DFT results

| crystal | symmetry | case | method | result |
|---|---|---|---|---|
| La<sub>3</sub>Ga<sub>3</sub>Mo<sub>2</sub>O<sub>12</sub> | Ia-3d | - | HSE06 | calculated electronic band gap 2.28 eV |
| Ti<sub>2</sub>TaIn<sub>2</sub>C<sub>2</sub> | R-3m | (0001) surface, slab: large | r2SCAN | H adsorption energy (r2SCAN) 0.14 eV |
| CsTaSe<sub>3</sub> | Cmc2<sub>1</sub> | - | r2SCAN | cell volume per atom 31.8 Å³ per atom |
| UTi<sub>7</sub>N<sub>8</sub> | Fm-3m | - | r2SCAN | formation energy from the elements -1.82 eV/atom |
| LiZnAlS<sub>3</sub> | P2<sub>1</sub> | (001) surface | r2SCAN | surface energy σ 0.49 J m⁻² |
| B2 TiCo | Pm-3m | (110) surface | r2SCAN | surface energy σ 2.30 J m⁻² |
| Th<sub>4</sub>Ge<sub>3</sub>Bi | Pmmm | (001) surface | RPBE | adsorption energy of intact NH<sub>3</sub> (RPBE) -0.76 eV |
| Ir<sub>4</sub>Si<sub>3</sub>As<sub>2</sub>Te<sub>3</sub> | C2 | - | r2SCAN | electronic dielectric permittivity ε<sub>el</sub> (r2SCAN meta-GGA) 17.68 |